Calculated properties

BaSrW2O8 in I-4
functional: r²SCAN
theoretical band gap: 5.04 eV

In2AlBAs4 in I-4, tetragonal
functional: HSE
theoretical band gap: 1.45 eV

CaPbSn2O6 in Pmc21, orthorhombic
functional: HSE
theoretical band gap: 3.14 eV

hafnium titanate in I-4m2, tetragonal
functional: r²SCAN
theoretical band gap: 2.63 eV
observed: HfTiO4 (orthorhombic, Pbcn): optical gap 3.42 eV (film, annealed, indirect allowed transition, XPS Hf:Ti 0.38:0.62, optical absorption)

RbNbTeO6 in Imma, orthorhombic
functional: HSE
theoretical band gap: 4.13 eV

RhNbO4 in Cmmm, orthorhombic
functional: HSE
theoretical band gap: 0.77 eV

Co2Al2Ge in P-3m1, trigonal
functional: r²SCAN
theoretical band gap: 0.00 eV

CdSc2S4 in Fd-3m
functional: r2SCAN+rVV10
theoretical band gap: 1.33 eV
observed: optical gap 2.3 eV (spinel, optical absorption)